hybrid DFT (HSE06) run on Mg4CdO5 [I4/m], on the lattice of Mg4ZnO5 finished: computed smallest direct gap = 5.632 eV